| crystal | system | method | nearest-neighbor Ta-Al distance (shortest) [Å] | q_Bader(Ta solute) [e] | additional expansion perpendicular to the boundary plane vs. the clean boundary [Å] |
|---|---|---|---|---|---|
| Ta at the Sc site of the Σ3 (112) symmetric tilt grain boundary about [1-10] in L1₂ Al3Sc | 1.22 solute atoms per nm² | r²SCAN | 2.72 | -1.13 | -0.06 |